reaction RhCp(CO)2* + O* → RhCp(CO)* + CO2* on Rh(111) precovered with 5.1 O per nm², A = 1.57 nm² / rev-vdW-DF2 (remark: this method missed its lab check on clean surfaces' barriers; the barrier may be too high, as the path starts above the reactants' lowest state; the clean surface's cell may differ in width) / ΔΔE_TS (covered − clean, each vs. gas phase): 1.06 eV